First-principles data

[TM] cubic Ca₂NiO₆Sb (Fm3̄m, #225): density of states within about 0.4 eV of the Fermi level = 0.151 states/eV per atom
[HSE06] tetragonal AgBa₂CoN (P4/mmm, #123): density of states within about 0.4 eV of the Fermi level = 0.403 states/eV per atom
[r2SCAN+D4] monoclinic Ag₂AlInMgSr (C2/m, #12): density of states within about 0.4 eV of the Fermi level = 0.377 states/eV per atom, energy of mixing from SrMgAg2In2 and SrMgAg2Al2 in the P-3m1 structure = 0.142 meV/atom
[r2SCAN+rVV10] orthorhombic CCr₂NTi₂ (Imma, #74): density of states within about 0.4 eV of the Fermi level = 0.453 states/eV per atom, energy of mixing from TiCrN and TiCrC in the P4/nmm structure = -6.663 meV/atom
[optB88-vdW+U] cubic MgOY₃ (Pm3̄m, #221): density of states within about 0.4 eV of the Fermi level = 0.706 states/eV per atom
[HSE06] tetragonal RhRu₃Sn₈ (P422, #89), under biaxial strain of +2% in the (100) plane: density of states within about 0.4 eV of the Fermi level = 0.408 states/eV per atom, energy relative to the unstrained cell = 11.33 meV/atom, mean in-plane stress, positive in tension = 4.537 GPa
[PBEsol] rock-salt HgSe (Fm-3m): density of states within about 0.4 eV of the Fermi level = 0.476 states/eV per atom, highest zone-centre vibration of the computed cell = 161.4 cm⁻¹
[rVV10] trigonal S₂Se₆Te₂Ti₅ (P3m1, #156), +2% biaxial strain in (0001), no Poisson relaxation: density of states within about 0.4 eV of the Fermi level = 0.516 states/eV per atom, energy relative to the unstrained cell = 7.277 meV/atom, mean in-plane stress, positive in tension = 2.397 GPa